{"compound": "one molecule of O2 on freestanding holey graphene with one carbon hexagon removed and the 6 C atoms bordering the hole exchanged for O", "system": "in its physisorption well on the way in", "method": "HSE06-D3(BJ) on r2SCAN+rVV10 geometries", "total spin magnetic moment [Bohr magnetons]": 2}
{"compound": "Pca2_1 Hf0.5Zr0.5O2 (111) slab in vacuum (5 cation layers)", "system": "polar axis c, Hf and Zr in alternate planes, 1×2 cell, with 1 × (OH⁻ added on the positive face and H⁺ added on the negative face) per 91 Å² cell", "method": "r2SCAN+rVV10", "remark": "not checked against measurements", "mean metal–OH distance for OH bonded to 2 metal atoms at the positive polar face [angstrom]": 2.28, "mean Bader charge on OH bonded to 2 cations at the positive polar face [e]": -0.69}